Computed values

crystal  symmetry  theory  Debye characteristic temperature from elastic data [K]
CdZnGeO4  Imma  DFT (PBEsol)  452.0
Cs4Sn4BrCl11  Pm  PET-OMAD-S+D3(BJ) (machine-learned potential)  166.2